formula, case, method, remark, result
(001)-oriented ferroelectric PbTiO₃ film (P4mm) sandwiched between short-circuited TiN(001) electrodes, "16 cation planes thick, ending in TiO2 below and PbO above, rock-salt TiN strained to fit the film, abrupt single-domain model, polarized away from the top interface", TASK on r2SCAN+rVV10 geometries, "not checked against measurements; the electrode is strained by up to 8.1%; sensitive to the k-mesh; carriers spilled into the film in r2SCAN+rVV10, so barriers and fields reflect a pinned band edge, not the interface", out-of-plane electric field in the film (negative if it opposes the polarization) -0.5 MV/cm
In-doped wurtzite AlN with In on 33.3% of cation sites, "fully relaxed, single Al₃₂In₁₆N₄₈ SQS", DFT-HSE06, this method missed its lab check, calculated band gap (counting any defect levels) 3.26 eV
gaseous TaCl3(OCH2CF3), "name: trichloro(2,2,2-trifluoroethoxo)tantalum", ωB97M-V//ωB97X-D3(BJ), not checked against measurements, adiabatic ionization energy 6.76 eV
gas-phase dissociation AlH2(OSiMe3) → AlH2 + OSiMe3, -, B2GP-PLYP-D3(BJ)//ωB97X-D3(BJ), not checked against measurements, bond dissociation energy at 0 K 5.86 eV